{"compound": "bare amorphous InGaZnO4", "system": "surface In atom (bonded to 4 O, and to N of the adsorbate; 1.1 Å below the adsorbate-free surface's top heavy atom) beside intact adsorbed Sn(NMe2)4, coverage 0.86 per nm²", "method": "PBEsol ΔSCF on r²SCAN+rVV10 geometries", "remark": "its lab check passed, but had no case like this; one small patch, and a learned potential made the glass", "In 3d5/2 CLS relative to the substrate component [eV]": -0.21}